* VLi2SeS (space group Cmm2, no. 35), 2 + 2 superlattice: SCAN (remark: doubtful: it includes the strain energy of another functional's geometry) formation energy per atom -1.04 eV/atom
* WZrGe2Si2 (space group Amm2, no. 38): PET-OMAD-S (machine-learned potential) formation energy per atom -0.30 eV/atom
* AgCsO (space group Cmcm, no. 63): DFT-PBE formation energy per atom -0.75 eV/atom
* Ta2CuLiO6 (space group R32, no. 155), 1 + 1 superlattice: DFT-r2SCAN formation energy per atom -2.58 eV/atom
* ordered GaTe0.5Se0.5, two-dimensional (2D) nanosheet: PBE+D3(BJ) formation energy per atom -0.35 eV/atom
* ordered W0.25Mo0.75 (space group P4/mmm, no. 123): DFT-r2SCAN formation energy per atom 0.00 eV/atom
* Bi2Te2Se, two-dimensional (2D) nanosheet: PBE+D3 formation energy per atom -0.25 eV/atom
* AlGa2InO6 (space group R3, no. 146): MACE-MPA-0 (machine-learned potential) formation energy per atom -2.19 eV/atom
* SnPbSi2CGe3 (space group Pmm2), 1 + 1 superlattice: DFT-PBE formation energy per atom 0.36 eV/atom
* PtNiFe4B6 (space group C2/m, no. 12), 2 + 2 superlattice: MACE-MPA-0 (machine-learned potential) formation energy per atom -0.21 eV/atom
* PdPt3Si2Ge2 (space group Pm, no. 6), 1 + 1 superlattice: PET-OMat-S (machine-learned potential) formation energy per atom -0.54 eV/atom
* molybdenum ditelluride (MoTe2), two-dimensional (2D) nanosheet: optB86b-vdW (remark: doubtful: it includes the strain energy of another functional's geometry) formation energy per atom -0.16 eV/atom
* PtPdGeSi (space group P21, no. 4), 2 + 2 superlattice: MACE-MPA-0 (machine-learned potential) formation energy per atom -0.54 eV/atom
* NiPdSiGe (space group Pm, no. 6), 1 + 1 superlattice: SCAN (remark: doubtful: it includes the strain energy of another functional's geometry) formation energy per atom -0.42 eV/atom
* La2PbSn5 (space group Pmmm): PET-OMat-S (machine-learned potential) formation energy per atom -0.56 eV/atom
* TiHfLaKO6 (space group Pmm2, no. 25), 2 + 2 superlattice: DFT-PBE (remark: doubtful: it includes the strain energy of another functional's geometry) formation energy per atom -3.11 eV/atom
* PtFeNi6 (space group Fm-3m, no. 225), 1 + 1 superlattice: DFT-PBE formation energy per atom -0.07 eV/atom
* AlBNAs (space group P-6m2, no. 187): PBE+D3(BJ) formation energy per atom -0.16 eV/atom
* PdPtTe2S2 (space group Pm, no. 6): DFT-PBEsol (remark: doubtful: it includes the strain energy of another functional's geometry) formation energy per atom -0.32 eV/atom
* ZrTiMo2N4 (space group Pmm2), 1 + 1 superlattice: PET-MAD-S 1.6 (machine-learned potential) formation energy per atom -1.10 eV/atom
* Mo2SrBaO6 (space group P4/mmm, no. 123): DFT-PBE (remark: doubtful: it includes the strain energy of another functional's geometry) formation energy per atom -2.37 eV/atom
* Hf3Zr3C2N2 (space group Pm), 1 + 1 superlattice: DFT-PBEsol (remark: doubtful: it includes the strain energy of another functional's geometry) formation energy per atom -1.23 eV/atom
* ordered CsI0.5Br0.5 (space group Pmma, no. 51), 4 + 4 superlattice: DFT-PBEsol formation energy per atom -1.81 eV/atom
* Sn2MgI3Br3 (space group P31m, no. 157), 1 + 1 superlattice: SCAN (remark: doubtful: it includes the strain energy of another functional's geometry) formation energy per atom -0.97 eV/atom
* NiCoMn2Si2 (space group P-6m2, no. 187), 1 + 1 superlattice: PET-OMat-S (machine-learned potential) formation energy per atom -0.44 eV/atom
* Rh2YLaAs2 (space group Imm2, no. 44), 1 + 1 superlattice: DFT-r2SCAN formation energy per atom -1.25 eV/atom
* ordered PdSi0.25Ge0.75 (space group Pm, no. 6): DFT-PBEsol formation energy per atom -0.53 eV/atom
* CoRhCr2 (space group Fm-3m, no. 225): DFT-PBE (remark: doubtful: it includes the strain energy of another functional's geometry) formation energy per atom 0.19 eV/atom
* SnZrSe2S2 (space group P2/m, no. 10), 4 + 4 superlattice: PBE+D3(BJ) formation energy per atom -0.91 eV/atom
* Pd2LaGe2 (space group I4/mmm, no. 139): DFT-PBE formation energy per atom -0.85 eV/atom
* smithsonite (ZnCO3) (space group R-3c): DFT-PBE (remark: doubtful: it includes the strain energy of another functional's geometry) formation energy per atom -1.43 eV/atom; vs experimental value: formation enthalpy = -192.9 kcal/mol (298 K)
* AgAuNbTaSc2 (space group Cm, no. 8), 1 + 1 superlattice: SevenNet-0 (machine-learned potential) formation energy per atom -0.22 eV/atom